Calculated properties

| formula | space group | method | calculated band gap [eV] |
|---|---|---|---|
| tetragonal SrGaAlSe₄ | P4/nbm, no. 125 | LDA | 1.67 |